r²SCAN+rVV10 gives a (110)-oriented surface of Fe2CoPt3 (space group #10) (slab thickness = 9.2 Å) (remark: doubtful: it includes the strain energy of another functional's geometry) a surface energy σ of 2.5 J m⁻². mBEEF predicts that a tin atom occupying a lead lattice site in SbPbF7 (space group #2) (1/4 substitution) (remark: doubtful: it includes the strain energy of another functional's geometry) has a substitutional energy of 0.6 eV. r2SCAN meta-GGA gives a neutral vacant gold site (5-fold site) in Ba2Au3Sn4Ge (space group #115) (30-atom supercell) a DOS near EF (about ±0.4 eV) of 0.388 states/eV per atom. r2SCAN meta-GGA gives a neutral Hf vacancy (site 2 of 2) in Hf3TiIr12 (space group P4/mmm) (32-atom cell) a DOS near EF (about ±0.4 eV) of 0.754 states/eV per atom. rev-vdW-DF2 gives Ge substituting for Sn in antiperovskite Sr3SnO (space group Pm-3m) (1 in 7) a calculated ε(lowest unoccupied) − ε(highest occupied) of 0.000 eV. r²SCAN+D3(BJ) predicts that a (10-10)-oriented surface of Sc4RhCu2Ga (space group #166) (slab thickness = 5.3 Å) has a DOS near EF (about ±0.2 eV) of 0.725 states/eV per atom. DFT (PBEsol) predicts that a (101)-oriented surface of ScTa4Fe5 (space group #123) (slab thickness = 8.9 Å) has a workfunction of 4.2 eV. HSE06 hybrid DFT gives a (110)-oriented surface of Y3Cu (space group #123) (slab thickness = 4.9 Å) a workfunction of 2.8 eV. BLYP gives a (110)-oriented surface of FeRhPd (space group #129) (slab thickness = 5.7 Å) a workfunction of 4.3 eV. HSE06 hybrid DFT gives a nanosheet of AuCoF6 (space group #2) (2 layers thick) an electron affinity χ of 6.9 eV. N12 predicts that an iridium atom occupying a rhodium lattice site in RhSn2 (space group #140) (1/8 substitution) has a DOS near EF (about ±0.4 eV) of 0.377 states/eV per atom. DFT (PBEsol) gives a neutral silver-on-antimony antisite defect (site 2 of 2) in AgSbTe2 (space group #164) (36-site supercell, all Δμ = 0 relative to the elemental phases) an energy of formation of -0.2 eV. HSE06 hybrid DFT predicts that a neutral Al vacancy (10-fold site) in YAg6Al4 (space group P-6m2) (33-atom cell, from the pure elements) (remark: doubtful: it includes the strain energy of another functional's geometry) has an energy of formation of 1.2 eV. mBEEF predicts that a (100)-oriented surface of MgZn3O4 (space group #139) (slab thickness = 10.6 Å) (remark: doubtful: it includes the strain energy of another functional's geometry) has a surface energy σ of 0.7 J m⁻². r2SCAN meta-GGA predicts that a gallium atom occupying a titanium lattice site in Ti3AlC (space group #221) (1/24 substitution) has a lattice parameter a of 4.163 Å, an average bond length at the dopant site (2 nearest neighbors) of 2.013 Å and a lattice volume change on a per-atom basis of -0.292 %. PET-MAD-S 1.6 (machine-learned potential) gives a neutral vacant platinum site in Pt4Ag5 (space group #139) (Ag-rich case, periodic cell with 27 atoms) an energy of formation of 1.0 eV. r2SCAN meta-GGA predicts that Fe11Co2Pt2Ni (space group #25) has a DOS near EF (about ±0.4 eV) of 0.627 states/eV per atom, a spin polarisation of the electronic states near the Fermi level of -57.02 % and a highest spin moment of any atom of 3.148 μB. DFT (PBEsol) predicts that a (110)-oriented surface of NbMnRuIr (space group #216) (slab thickness = 6.5 Å) has a surface energy σ of 2.5 J m⁻². OFR2 gives Hf3Ti3CoSb2 (space group #189) an E_f of -0.5 eV/atom. DFT-LDA predicts that a neutral vacant cesium site (6-fold site) in Cs3CoH6 (space group #225) (30-atom supercell) has a calculated widest band gap in the vicinity of the Fermi level of 1.767 eV and a calculated ε(lowest unoccupied) − ε(highest occupied) of 0.000 eV. optPBE-vdW predicts that RhAgTe4 (space group #10) has a DOS near EF (about ±0.4 eV) of 0.383 states/eV per atom. r2SCAN meta-GGA predicts that a (100) film of CaMgSb2 (about 9 Å thick ({100} on the underlying tetragonal axes)) has an electron affinity χ of 3.6 eV. r2SCAN meta-GGA predicts that a (100)-oriented surface of Ag4TeO5 (space group #87) (slab thickness = 12.4 Å) has an average nearest-neighbor distance of 2.071 Å, a film thickness (nucleus to nucleus) of 11.51 Å and a minimum distance between any two atoms of 1.862 Å. DFT-LDA gives a (11-20)-oriented surface of Sc3S2 (space group #166) (slab thickness = 3.6 Å) a DOS near EF (about ±0.2 eV) of 1.478 states/eV per atom.